DFT results

Task: estimate the DFT (PBE) result for Bi1 Li1 O6 Ti2 in Pmm2.
Answer: lowest optical phonon at the zone centre (negative if imaginary) 63.60 cm⁻¹

Task: estimate the GFN1-xTB (tight binding) result for Sn2GeSi5 in Cmm2.
Answer: lowest optical phonon at the zone centre (negative if imaginary) 50.90 cm⁻¹

Task: estimate the MACE-MPA-0+D3(BJ) (machine-learned potential) result for O6 Pb2 Sn1 Ti1 in P4mm.
Answer: lowest optical phonon at the zone centre (negative if imaginary) -94.65 cm⁻¹

Q: What does SevenNet-l3i5 (machine-learned potential) give for Mo2 Ta3 in Fmmm?
A: The lowest optical phonon at the zone centre (negative if imaginary) is 50.02 cm⁻¹.

Task: estimate the PET-MAD-S 1.6 (machine-learned potential) result for BaHfSb2S2 in P4mm.
Answer: lowest optical phonon at the zone centre (negative if imaginary) -112.2 cm⁻¹

Q: What does DFT (PBEsol) give for Ge2 N8 Si3 Sn1 in C2/m (uniaxial ε_[100] = +3.6%, ε⊥ = 0)?
A: The lowest optical phonon at the zone centre (negative if imaginary) is 102.8 cm⁻¹.

Q: What does PET-OMat-S (machine-learned potential) give for S4 Sn1 Zn3 in P4/mmm?
A: The lowest optical phonon at the zone centre (negative if imaginary) is -120.3 cm⁻¹.

Q: What does PET-MAD-S 1.6 (machine-learned potential) give for C2 Hf2 N1 Nb1 in P3m1?
A: The lowest optical phonon at the zone centre (negative if imaginary) is 101.5 cm⁻¹.

Task: estimate the r2SCAN meta-GGA result for tausonite (SrTiO3) (remark: doubtful).
Answer: lowest optical phonon at the zone centre (negative if imaginary) 64.03 cm⁻¹

Task: estimate the PET-MAD-S 1.6 (machine-learned potential) result for As7 Ga4 Sb3 in R3m (remark: doubtful: the cells may differ in a second way, such as a distortion that only some of them made, so their differences needn't come from the stated change).
Answer: lowest optical phonon at the zone centre (negative if imaginary) 25.61 cm⁻¹

Task: estimate the PET-MAD-S 1.6 (machine-learned potential) result for Al8 Ga1 In1 Sb10 in Cm.
Answer: lowest optical phonon at the zone centre (negative if imaginary) 36.33 cm⁻¹

Task: estimate the PET-OMat-S (machine-learned potential) result for AlB2-type HfB2 in P6/mmm (uniaxial ε_[0001] = +3%, ε⊥ = 0).
Answer: lowest optical phonon at the zone centre (negative if imaginary) 410.9 cm⁻¹

Q: What does DFT (PBEsol) give for As1 Bi1 in R3m (cell parameters taken from BiSb)?
A: The lowest optical phonon at the zone centre (negative if imaginary) is 91.58 cm⁻¹.

Task: estimate the MACE-MPA-0+D3(BJ) (machine-learned potential) result for Al1 Cl1 O1 in Pmmn (uniaxially strained by -2% along [100]).
Answer: lowest optical phonon at the zone centre (negative if imaginary) 113.6 cm⁻¹

Q: What does PET-OMat-S (machine-learned potential) give for C2 Nb1 Si1 Ti2 in P-6m2?
A: The lowest optical phonon at the zone centre (negative if imaginary) is 82.71 cm⁻¹.

Q: What does DFT (PBEsol) give for Pb1 S2 Sn1 in R-3m (cell parameters taken from PbSnSe2)?
A: The lowest optical phonon at the zone centre (negative if imaginary) is -80.19 cm⁻¹.

Q: What does MACE-MPA-0+D3(BJ) (machine-learned potential) give for Ge4 N8 Si1 Sn1 in Pm?
A: The lowest optical phonon at the zone centre (negative if imaginary) is 79.71 cm⁻¹.

Task: estimate the GFN1-xTB (tight binding) result for Ga4 P3 Sb1 in R3m (cell parameters taken from In4P3Sb).
Answer: lowest optical phonon at the zone centre (negative if imaginary) 41.35 cm⁻¹

Task: estimate the DFT (PBE) result for Ag2 Cd1 Ge1 Se4 in I-42m.
Answer: lowest optical phonon at the zone centre (negative if imaginary) 29.45 cm⁻¹

Task: estimate the DFT (PBEsol) result for C1 Ca3 Te1 in Pm-3m (uniaxial ε_[001] = -2.25%, ε⊥ = 0).
Answer: lowest optical phonon at the zone centre (negative if imaginary) 80.56 cm⁻¹

Task: estimate the DFT (PBEsol) result for Ge1 Si2 Sn1 in Pmm2 (strained +1.5% in shear between [100] and [001]).
Answer: lowest optical phonon at the zone centre (negative if imaginary) 71.81 cm⁻¹

Task: estimate the PET-OMAD-S (machine-learned potential) result for C2 Ge1 Si3 in P3m1.
Answer: lowest optical phonon at the zone centre (negative if imaginary) -121.8 cm⁻¹

Task: estimate the DFT (PBE) result for Zn3 Zr1 in Fm-3m (remark: doubtful).
Answer: lowest optical phonon at the zone centre (negative if imaginary) 133.8 cm⁻¹

Q: What does DFT (PBEsol) give for Sb1 Se3 in P4/mmm (strained +5.4% in shear between [001] and [100])?
A: The lowest optical phonon at the zone centre (negative if imaginary) is 39.06 cm⁻¹.